S5 Sc6 Si1 in #12, (131)-oriented surface, S5 Sc6 Si1 termination above S5 Sc6 Si1 / r2SCAN / isotropic surface stress f (tensile positive) 1.7 N/m
Al2 La5 Ru3 in #199, (110)-oriented surface, Al termination above Ru and, on the other side, LaAl termination above La / r2SCAN / average surface energy of the two slab faces 1.07 J/m2 / mean tensile surface stress averaged over in-plane directions 0.5 N/m
Ag2 Ba1 Te2 in #62, (001)-oriented surface, Te termination above Ag, from the bulk band edges / HSE06 / E_vac − E_VBM 5.36 eV
Mn5Si3-type Zr5Si3, isolated Ag impurity / r2SCAN (remark: it replaces Si; with a chemical potential of -1.84 eV for the replaced atom) / solution energy E_sol (elemental solute reference) 0.88 eV
Gd1 Rh1 Si1 in #62, (001)-oriented surface, Gd termination above Si / r2SCAN / isotropic surface stress f (tensile positive) 2.1 N/m
Mo0.85Ru0.15S2 in #160, random mixed crystal / r2SCAN+rVV10 / mean nearest-neighbour Mo–S distance 2.41 Å / mean nearest-neighbour Ru–S distance 2.37 Å
tetragonal PbTeO3, Te_Pb / HSE06 / ε(+2/0) − Ev 2.63 eV / Ec − ε(+2/0) 1.19 eV / ε(0/-2) − Ev 2.71 eV / Ec − ε(0/-2) 1.11 eV
Pt0.952Ir0.048S2 in P-3m1, random alloy / r2SCAN+rVV10 / volume per atom 18.2 Å³ per atom
m-ZrO2, N_O–v_O pair / r2SCAN / minimum energy found with respect to the nearest pair for charge +1 and defect–defect distance 3.6 Å 0.46 eV / minimum energy found with respect to the nearest pair for charge +1 and defect–defect distance 4.04 Å 0.23 eV / minimum energy found with respect to the nearest pair for charge +1 and defect–defect distance 4.05 Å 0.42 eV / minimum energy found with respect to the nearest pair for charge +1 and defect–defect distance 4.2 Å 0.36 eV / minimum energy found with respect to the nearest pair for charge +1 and defect–defect distance 4.3 Å 0.18 eV / minimum energy found with respect to the nearest pair for charge +1 and defect–defect distance 4.64 Å 0.47 eV
La2 O11 Te4 in #15, (101)-oriented surface, Te termination above O / r2SCAN / isotropic surface stress f (tensile positive) 0.2 N/m
boron carbide (B13C2), v_C⁰, carbon chemical potential at its upper limit / r2SCAN / unrelaxed formation energy E_f 3.40 eV
Rb2SeI2Cl4 in I4/m, I vacancy, in equilibrium with the phases into which the crystal would decompose / r2SCAN+rVV10 with HSE06 band edges / ΔEf(q = +1) with the Fermi energy at the VBM -0.11 eV / ΔEf(q = 0) with the Fermi energy at the VBM 0.70 eV / ΔEf(q = -1) with the Fermi energy at the VBM 2.23 eV
wurtzite ZnSe in #186, v_Zn / HSE06 (remark: further charges may be stable) / ε(+2/0) − Ev 0.28 eV / Ec − ε(+2/0) 2.18 eV / ε(0/-1) − Ev 0.67 eV / Ec − ε(0/-1) 1.79 eV / ε(-1/-2) − Ev 0.73 eV / Ec − ε(-1/-2) 1.73 eV
Al1 Li5 O4 in #61, Ho_Li, 8c site (0.17, 0.62, 0.61), most favorable growth conditions for this defect / r2SCAN with HSE06 band edges (remark: further charges may be stable) / ΔEf(q = +2) with the Fermi energy at the VBM -6.00 eV / ΔEf(q = +1) with the Fermi energy at the VBM -0.97 eV / ΔEf(q = 0) with the Fermi energy at the VBM 4.79 eV
As5 La6 Se1 in #12, (10-1)-oriented surface, As5 La6 Se1 termination above As5 La6 Se1 / r2SCAN+rVV10 / outward shift δz of outer La atoms with respect to mid-slab -0.10 Å / outward shift δz of outer As atoms with respect to mid-slab 0.00 Å / outward shift δz of outer Se atoms with respect to mid-slab 0.04 Å
K1 La1 Te2 in #166, H_i, optimal growth conditions for forming the defect / r2SCAN+rVV10 with HSE06 band edges / ΔEf(q = +1) with the Fermi energy at the VBM 0.84 eV / ΔEf(q = -1) with the Fermi energy at the VBM 2.82 eV
GaAlO3 in Pna21, (010) surface, ending in 2 O over Ga, from the bulk band edges / HSE06 / CBM depth below vacuum 3.66 eV
Sc1 Se3 Si1 in #148, H_i, optimal growth conditions for forming the defect / r2SCAN+rVV10 with HSE06 band edges / E_form (EF at midgap) 1.38 eV
CsCa(N3)3·H2O in #2, F_O, μi fixed by the host's decomposition phases / r2SCAN with HSE06 band edges / E_form (EF at midgap) 1.61 eV
Hf3 O12 Y4 in #2, Hf_Y, Wyck. 2i, x/a = 0.11, y/b = 0.13, z/c = 0.4 / HSE06 / ε(+1/-1) − Ev 5.19 eV / Ec − ε(+1/-1) 0.92 eV
Ge4Te3S in P2/c, (10-1) surface, ending in Ge4Te3S over Ge4Te3S, from the bulk band edges / r2SCAN+rVV10 / CBM depth below vacuum 3.81 eV
Dy1 P5 in #11, (10-1)-oriented surface, 2 P termination above DyP2 / r2SCAN (remark: 4f levels left out) / isotropic surface stress f (tensile positive) 0.4 N/m
diamond cubic Si in Fd-3m, C on Si's site next to a vacancy of Si / HSE06 (remark: shallow levels aren't counted) / highest thermodynamically stable charge state 1 e / lower limit of the stable charge-state range -2 e
B3 O9 Rb1 Zn4 in #13, Mn_Zn, 4g (0.21, 0.33, 0.56) / HSE06 (remark: further charges may be stable) / ε(+2/+1) − Ev 0.20 eV / Ec − ε(+2/+1) 4.56 eV / ε(+1/0) − Ev 1.25 eV / Ec − ε(+1/0) 3.52 eV